compound  space group  case  functional  remark  result
Fe5Ga  C2/m  +2.4% uniaxial strain along [010]  DFT (r2SCAN)  -  electronic density of states near the Fermi level (within about 0.2 eV) 0.499 states/eV per atom; spin polarization near the Fermi level -24.37 %; largest single-site spin moment (m_max) 2.748 μ_B; strain-induced change in total energy 5.175 meV per atom; uniaxial stress (+ tensile, − compressive) 5.572 GPa
ZnHg2CdSTe3  Amm2, No. 38  -  hybrid DFT (HSE06)  -  formation energy per atom -0.40 eV/atom
Ti6O  P-31m, No. 162  ε_biax = +1% in the (11-20) plane  DFT (PBEsol)  -  calculated Eg 0.00 eV
BaSrCu4  Immm  -  DFT (PBEsol)  -  formation energy per atom 0.02 eV/atom
Cd4Hg2SeTe5  P3m1, No. 156  -  DFT (r2SCAN)  -  formation energy per atom -0.46 eV/atom
V2Cr3  I4/mmm  -  MS0  -  formation energy per atom 0.03 eV/atom
MAX-phase GaMo2C  -  +1% uniaxial deformation along [1-100]  PET-OMat-S (machine-learned potential)  -  V/N 13.5 Å^3/atom
InTa3B  Pm-3m, No. 221  -  PET-MAD-S 1.6 (machine-learned potential)  -  lowest zone-centre optic mode frequency (negative when imaginary) 113.5 cm-1
Al2Co3Mg  P4/mmm, No. 123  -  PET-OMat-S (machine-learned potential)  -  V/N 12.3 Å^3/atom
Ti2V2Au  I4/mmm  -  DFT (r2SCAN)  -  ρab (phonon-limited, 300 K) 43.56 μΩ-cm; c-axis electron-phonon resistivity at 300 K 76.08 μΩ-cm; total EPC strength λ 0.749; average distance an electron travels between collisions at 300 K 2.439 nm
Cu2AlGaSe2Te2  C2  -  r2SCAN+D4  doubtful  εs 11.1
RhPt2Mo4Nb  P-4m2, No. 115  -  r2SCAN+SOC  -  V/N 15.7 Å^3/atom
AgIrY2C  P4/mmm, No. 123  -  PET-OMat-S (machine-learned potential)  -  V/N 19.5 Å^3/atom
YScZn2  P4/mmm  -  hybrid DFT (HSE06)  -  calculated Eg 0.00 eV
ZnCd2Mg3S6  P3m1, No. 156  -  DFT (r2SCAN)  -  lattice parameter a 4.028 angstrom; c 19.68 angstrom; volumetric mass density 3.335 g/cm³; ⟨dNN⟩ 2.445 angstrom
NH4At  Imm2, No. 44  under biaxial strain of +2% in the (001) plane, other dimensions fixed  DFT (r2SCAN)  -  ⟨dNN⟩ 1.300 angstrom; minimum first-shell coordination distance d_min of At 2.661 angstrom; longest At–X distance (X = first-shell neighbor) 2.978 angstrom